First-principles data

## Ce2NiF10·8H2O (P21/c, #14)
r2SCAN+U+rVV10 results
electron density of states mass: 33 m_e
effective density of conduction states at 300 K: 4.7e+21 per cm³
distance to the next conduction band of its spin: 0.00 eV
distance to the conduction bottom of the other spin: 0.00 eV
hole mass: 20 m_e
hole mass within layers: 13 m_e

## CoPt5P (P4/mmm, #123)
r2SCAN results
field gradient Vzz (Co): 1.60 ×10²¹ V/m²
field gradient's asymmetry (Co): 0.03
quadrupole coupling size (Co): 16.3 MHz
highest NQR line (Co): 3.48 MHz
field gradient Vzz (P): 1.40 ×10²¹ V/m²
field gradient's asymmetry (P): 0.00

## LaNi2Si2 (P4/nmm)
r2SCAN results
volume: 16 Å³ per atom

## Ca3La3Au4 (Amm2, #38)
r2SCAN results
nearest neighbours (Ca–Au): 3.15 Å
nearest neighbours (La–Au): 3.16 Å

## monophosphate tungsten bronze W7O17(PO4)2
r2SCAN+U results
net magnetic moment: 0.1 μB per atom

## LiSbAt4 (C2/m, #12)
r2SCAN+rVV10 results
hole density of states mass: 1.4 m_e
effective density of valence states at 300 K: 4.2e+19 per cm³
distance to the next valence band: 0.10 eV

## GdInCl6 (C2)
r2SCAN+rVV10 results
hole mass within layers: 7.2 m_e
hole density of states mass: 3.0 m_e
effective density of valence states at 300 K: 1.3e+20 per cm³
distance to the next valence band of its spin: 0.10 eV
distance to the valence top of the other spin: 0.10 eV

## La4Ni2Ag5 (P2/m, #10)
r2SCAN results
volume: 24 Å³ per atom